Simulation summary

Within r2SCAN meta-GGA, Al replacing Zr paired with Y replacing Hf in HfZrO₄ (Pc, No. 7) (0 charge state, polar o-phase, Hf and Zr ordered on alternate (001) planes) (remark: such values missed their lab check, which had only other elements) is found to have an initial-state Hf 4f binding-energy shift from the perfect crystal (one atom 3.8 Å from the defect's centre) of -0.09 eV and an initial-state Hf 4f binding-energy shift from the perfect crystal (one atom 4.5 Å from the defect's centre) of -0.27 eV. Within r2SCAN + T-matrix and Boltzmann transport, interstitial Au in 4H-SiC (P63mc) (4H polytype, charge +1, no free-carrier scattering, 1e20 defects/cm³) (remark: this method missed its lab check on dopants that give free carriers; the defect's scattering is probably a little low; rough, as a distortion around the defect is nearly unstable; its structure depends on the supercell's size) is found to have a mean phonon-defect scattering rate (2 THz) of 66 ns⁻¹, a mean phonon-defect scattering rate (3 THz) of 29 ns⁻¹, a mean phonon-defect scattering rate (4 THz) of 37 ns⁻¹, a mean phonon-defect scattering rate (6 THz) of 140 ns⁻¹, a mean phonon-defect scattering rate (8 THz) of 120 ns⁻¹ and a mean phonon-defect scattering rate (12 THz) of 140 ns⁻¹. Within RPBE//r2SCAN+rVV10, the ligand transfer F* + GeCl4 → Cl* + GeFCl3, which hands Cl to a top Mg atom (originally bonded to 5 F) on MgF₂(110) (1.58 nm² supercell) (remark: r2SCAN+rVV10 missed its lab check on barriers; the ligand ends on another atom; the saddle covers only part of the step) is found to have an overall barrier (largest rise from any state to a later one, desorption included) of 0.80 eV. Within HSE06 hybrid DFT, Ge at an interstitial site near the interface between HfO₂/SiO₂ and strained Si₀.₇₅Ge₀.₂₅(001) (in-plane lattice parameter of Si) (0.3 Å into the Si0.75Ge0.25 from interface 4, the lower (001) face of Si0.75Ge0.25 against SiO2, bonded to 3 Ge + 2 Si at charge +2, bonded to 1 Ge + 1 H + 1 Si at charge -1, Fermi level at the VBM of Si0.75Ge0.25, against Ge) (remark: one site in one model; not checked against measurements) is found to have a formation energy (charge +2) of 2.58 eV and a formation energy (charge +1) of 2.55 eV. Within LAK on r2SCAN geometries, a Zn atom (bonded to 5 O; 3.24 Å from the defect) at interstitial H (charge -1; as a hydroxyl; nearest metals Ga at 2.4 Å, In at 2.6 Å, In at 2.7 Å, In at 2.7 Å and In at 3.2 Å) in In-Ga-Zn oxide (amorphous, 10:1:1 metal atomic ratio) (remark: such values missed their lab check; a learned potential made the glass; metals trap two of the electrons, and in HSE06 such forms are almost never as stable as charge +1; includes a lasting rearrangement of the glass) is found to have a quadrupole coupling C_Q of ⁶⁷Zn of 33.7 MHz. The reaction Si2H6(g) + Cl* → SiH3* + SiH3Cl(g) (exchange with a surface group; the two bonds swap partners) at a surface Ge atom on Cl-covered Ge(110) (1.36 nm² cell) was studied in r2SCAN+rVV10 (remark: includes the strain of a crowded layer), where its length of the new Si-Ge bond in the product equals 2.43 Å. Within B3LYP-D4/C-PCM, the second reaction intermediate (IM2) in the aqueous-phase Al–P scission of the AlP model cluster Al(OH)₂(H₂O)-PH₂ by HBr (3 further explicit waters, etchant at 1 mol/L, its parts already together, a path on which the metal first binds the new group; at this point: with the bond whole and a new group other than water on the metal) is found to have a Al-P distance (bond to the leaving group) of 2.658 Å, a Al-Br distance (new bond) of 2.384 Å and an angle between the new bond and the bond to the leaving group of 88 degrees. Within HSE06 on r2SCAN geometries, a Ga atom (with a share of the trapped electrons; neighbours O at 1.89, 1.89 and 2.06 Å; nearest metal Zn at 2.52 Å; 1.95 Å from the defect) at an O vacancy (charge 0; the missing O was bonded to 2 Ga and 1 Zn; nearest metals Zn at 1.5 Å, Ga at 1.9 Å, Ga at 2.4 Å, Zn at 3.2 Å and Zn at 3.4 Å) in amorphous gallium zinc oxide with an atomic Ga:Zn ratio of 1:2 (remark: such values missed their lab check; a learned potential made the glass) is found to have a quadrupole coupling C_Q of ⁷¹Ga of 28.1 MHz and a field-gradient asymmetry η of 0.82. Within PBEsol on rescaled r2SCAN geometries, a freestanding nanowire (growth direction [101̄0], diameter 0.62 nm) of Ta₂N (P3̄m1, No. 164) (Ta₈N₄ per period, 12 atoms in total) (remark: another spin state competes) is found to have a density of states at the Fermi level of 1.39 states/(eV atom). the Σ3 (112) symmetric tilt grain boundary about [11̄0] in CsCl-type NiAl (0 K tensile test normal to the GB at fixed cross section, bicrystal model with 44 sites, 4.0 Å smallest width and 13 Å GB spacing, plane waves up to 450 eV, elongation relative to the clean bicrystal, tension positive) was studied in r2SCAN meta-GGA (remark: not fully relaxed), where its normal stress (at 18% strain) equals 17.4 GPa. gaseous As(NMe2) (name: (dimethylamido)arsenic) was studied in G0W0@ωB97X-D3(BJ)//ωB97X-D3(BJ) (remark: not checked against measurements; a ground state's spin is unsure), where its binding energy of occupied level 7 (counted from the highest, with levels of like energy grouped) equals 13.6 eV, its binding energy of occupied level 8 (counted from the highest, with levels of like energy grouped) equals 14.2 eV, its binding energy of occupied level 9 (counted from the highest, with levels of like energy grouped) equals 14.8 eV, its binding energy of occupied level 10 (counted from the highest, with levels of like energy grouped) equals 15.6 eV, its binding energy of occupied level 11 (counted from the highest, with levels of like energy grouped) equals 15.6 eV and its binding energy of occupied level 12 (counted from the highest, with levels of like energy grouped) equals 15.9 eV. 2H-MoTe2 (P63/mmc) with Sn on 4.17% of the Mo sites (5.4×10²⁰ cm⁻³) (bulk layered crystal, periodic array of neutral dopants, at the undoped r2SCAN+rVV10 lattice, no spin-orbit coupling) was studied in r2SCAN on r2SCAN+rVV10 geometries (remark: not checked against measurements), where its share of the conduction band edge on Sn equals 0.9 % and its spin splitting of the conduction band edge (minority minus majority) equals 0.078 eV. Within rev-vdW-DF2, HCOOH* dissociation to COOH* + H* on PF₃/Rh(111) with 3.0 PF₃ species/nm² (supercell area of 1.01 nm²) (remark: this method missed its lab check on clean surfaces' barriers; the clean surface's value is doubtful) is found to have an energy of the transition state less that on the clean surface, both relative to the gas of -0.11 eV. a Si DB backed by three O atoms near the Si(110)/SiO₂ interface (4.3 Å into the amorphous SiO2 from interface 2, total charge 0, reaction: Si• + H2O → Si-OH + H) was studied in r2SCAN meta-GGA (remark: one path at one site in one model; an end point may not be fully relaxed; the path dips below its end; not checked against measurements), where its reaction energy (final less initial state) equals -0.47 eV. Within HSE06 on r2SCAN geometries, the recoil ejection of HfCl from the surface of monoclinic-phase HfO₂ (1̄11), bare prior to replacing O with 2 Cl (0.8 per square nanometre) (collective outward-normal kick to HfCl including bridging ligands, 5 Hf-O, 1 Hf-Cl and 1 Cl-Hf surface bonds, Hf 1.77 Å below the highest atom, 1.31 nm² cell, 0 K) (remark: not checked against measurements) is found to have a frozen-atom removal energy (to take neutral HfCl far away with every atom frozen) of 21.50 eV. dissociative electron ionisation of an isolated Mn(CF₃)(CO)₅ molecule into Mn(CO)₅⁺, neutral CF₃ and 2 outgoing electrons was studied in B2GP-PLYP-D3(BJ)//ωB97X-D3(BJ) (remark: not checked against measurements), where its thermochemical threshold energy at 0 K equals 10.42 eV.